Simulation summary

crystal	space group	system	theory	cell volume per atom [Å3/atom]
B4 MgSe	-	-	PET-OMat-S (machine-learned potential)	27
K2SeBr3Cl3	No. 166	2 + 2 superlattice	PBE	32
Ba2Sr2TeSe3	No. 123	1 + 1 superlattice	PET-OMat-S (machine-learned potential)	36
Hf2CN	No. 123	1 + 1 superlattice	PBE	12